Q: What does r²SCAN+SOC give for the (001) facet of Zr-Ta-Ru compound ZrTa₅Ru₆ (P2/m) (20.4 Å slab) (remark: doubtful: it includes the strain energy of another functional's geometry)?
A: The surface energy is 2.33 J/m^2.

Task: estimate the LDA result for a neutral missing Zn atom (VZn) in Cu-Zn-Al compound Cu₄ZnAl₃ (Pmma) (32-atom supercell, elemental reference states) (remark: doubtful: it includes the strain energy of another functional's geometry).
Answer: defect formation energy 1.09 eV

Q: What does optB88-vdW give for the (010) surface of LuH2O2Cl (P21/m) (3.5 Å film)?
A: The IP is 6.65 eV.

Q: What does WC give for the (101) facet of Sc-Cu-Al compound Sc₃CuAl₂ (P4/mmm) (15.3 Å slab)?
A: The mean density of states in a window of roughly ±0.2 eV centred on EF is 0.752 states/eV per atom.

Task: estimate the PBEsol result for a Te-on-S substitution (TeS) (next to 2 Hg, 1 Mg and 1 Zn) in magnesium mercury zinc sulfide Mg₂Hg₂ZnS₅ (Cm) (1-in-15 replacement).
Answer: substitution energy 0.81 eV

Task: estimate the SG4 result for a neutral Ge vacancy (5-fold site) in LaAu2Ge2 (P4/nmm) (30-atom cell, from the pure elements) (remark: doubtful: it includes the strain energy of another functional's geometry).
Answer: defect formation energy 2.28 eV

Task: estimate the r2SCAN result for KICl2 (P63/mmc).
Answer: harmonic average of the effective mass of holes over crystal directions 1.919 mₑ

Task: estimate the LDA result for the (111) facet of AuCu3-type Pd₃Y (9.4 Å slab).
Answer: work function Φ 4.43 eV

Task: estimate the r²SCAN+D3(BJ) result for the (010) facet of Ca₆O₅F (C2/m) (5.1 Å slab).
Answer: surface energy 1.87 J/m^2

Task: estimate the B3LYP result for the cadmium zinc sulfide Cd₃ZnS₄ (Pm).
Answer: calculated largest energy gap near the Fermi level 2.410 eV and calculated occupied-unoccupied gap 2.410 eV

Task: estimate the PBEsol result for a Co-on-Ru substitution (CoRu) in rutile RuO₂ (12.5% Co-doped).
Answer: mean density of states in a window of roughly ±0.4 eV centred on EF 0.636 states/eV per atom

Q: What does r²SCAN+SOC give for the (111) facet of potassium iridium bromide K₂IrBr₆ (Fm3̄m) (11.7 Å slab) (remark: doubtful: it includes the strain energy of another functional's geometry)?
A: The surface energy is 0.09 J/m^2.

Task: estimate the MACE-MPA-0 (machine-learned potential) result for NiRb₂Br₄Cl₂ (I4/mmm).
Answer: K0 11 GPa

Task: estimate the PBEsol result for an Al-on-Sn substitution (AlSn) (next to 3 Se and 3 Te) in Sn₂Pb₅Se₂Te₅ (Cm) (1-in-6 replacement).
Answer: calculated largest energy gap near the Fermi level 0.391 eV and calculated occupied-unoccupied gap 0.000 eV

Task: estimate the Stillinger-Weber (force field) result for Cd₆TeS₄Se (Cm).
Answer: average volume per atom 26.7 Å³ per atom

Task: estimate the PBEsol result for a (100) surface slab of calcium gold silicide CaAu₂Si₂ (ca. 11 Å thick, outermost gold exchanged for silver).
Answer: average nearest-neighbor distance 2.567 Å, vertical distance between the top and bottom atoms 8.843 Å and nearest-neighbor distance between a substituted site and the rest of the film 2.479 Å